Si on the N site (Si_{N}) in aluminium nitride (AlN) (+1 charge state, spin-1, near-Cs symmetry) was studied in HSE, where its sum of Al atomic spin populations equals 0.46 electrons, its sum of N atomic spin populations equals 0.58 electrons and its sum of Si atomic spin populations equals 0.96 electrons.